Simulation summary

Compound & Functional & Lattice constant a [angstrom] & Theoretical density [g/cm^3] & Average distance from each atom to its closest neighbor [angstrom] & expt. \\
\hline
rock-salt niobium nitride & PBE & 4.420 & 8.226 & 2.210 & a = 4.42 Å (rock salt), density = 8.4 g/cm³ (NaCl type) \\